First-principles data

Compound  System  Method  Remark  Core-level Ir 4f7/2 binding energy (from the Fermi level, calibrated to one measured line) [eV]  Core-level Ir 4f7/2 binding-energy shift (relative to the substrate's own line) [eV]  Initial-state part of the Ir 4f7/2 shift (relative to the substrate's own line) [eV]  Final-state (screening) part of the Ir 4f7/2 shift (relative to the substrate's own line) [eV]
clean Ir(111) surface  surface Ir atom (bonded to 9 Ir, and to Cl of the adsorbate; level with the adsorbate-free surface's top heavy atom; one of 4 alike) beside reacted InCl3 (split into Cl2In (on Ir) and Cl (on Ir)), θ = 0.98 nm⁻²  r2SCAN ΔSCF on r2SCAN+rVV10 geometries  its lab check passed, but had no case like this; other products may be lower  60.48  -0.33  -0.34  0.01